| compound | case | theory | remark | isotropic ¹⁷O hyperfine coupling [MHz] | principal ¹⁷O hyperfine value (smallest in size) [MHz] | principal ¹⁷O hyperfine value (middle in size) [MHz] | principal ¹⁷O hyperfine value (largest in size) [MHz] |
|---|---|---|---|---|---|---|---|
| a-InGaZnO4 obtained at a quenching rate of 270 K ps⁻¹ | O atom (neighbours Ga at 1.92 Å (which has 6 O), In at 2.05 Å (5 O), Zn at 2.10 Å (5 O), In at 2.34 Å (5 O); 3.54 Å from the defect) at an O vacancy (charge +1; the missing O was bonded to 3 In and 1 Ga; nearest metals In at 2.1 Å, In at 2.3 Å, Ga at 2.7 Å, In at 2.8 Å and In at 3.6 Å) | HSE06 on r2SCAN geometries | not checked against measurements; a learned potential made the glass; it may ionize in a larger cell; this form is never the stable one in HSE06 | -50.1 | -42.0 | -42.2 | -66.0 |